First-principles data

Q: What does r²SCAN shifted to the HSE06 gap give for S5 Sr2 Zn1 Zr1 (#36)?
A: The index of refraction along a at a wavelength of 589 nm is 2.76, the n (E ∥ b, λ = 589 nm) is 2.69 and the refractive index along the c axis at 589 nm is 2.59.

Task: estimate the r²SCAN+rVV10 shifted to the HSE06 gap result for As2 Cs1 Na1 Pd1 (#63).
Answer: index of refraction along a at a wavelength of 589 nm 3.50, n (E ∥ b, λ = 589 nm) 3.50 and refractive index along the c axis at 589 nm 3.74